When ordered Sc$_{0.75}$Ga$_{0.5}$Al$_{0.75}$BN$_3$ [P3, no. 143] is calculated with MACE-MPA-0 (machine-learned potential) (remark: doubtful: the cell and its end members may not have kept one structure), the E$_{mix}$ (ref. ScGa$_2$AlN$_4$ and ScB$_2$AlN$_4$, both P3m1) is -16.12 meV/atom.